Computed values

At the rev-vdW-DF2 level, a free-standing 2D crystal of Cl6 Ge1 Zn1 (C2) (1 layer) shows an ionization energy of 7.84 eV.
At the LDA level, the (010) surface plane of tin(II) sulfide (SnS) (Pnma) (4.0 Å film) shows an ionization energy of 5.36 eV. Experimentally, SnS (Pnma) has an ionisation energy of 4.71 eV (single crystal, 300 K, XPS).